[PET-MAD, in a cluster expansion on structures that the potential relaxed and DFT didn't] HfTi2Nb4Mo (space group R-3m), pair: Nb Ti: ordering energy by a learned potential's cluster expansion = 5 meV per atom
[PET-MAD, in a cluster expansion on structures that the potential relaxed and DFT didn't] BaCaTaN3 (space group Cc), pair: Ba Ca: ordering energy by a learned potential's cluster expansion = 26 meV per atom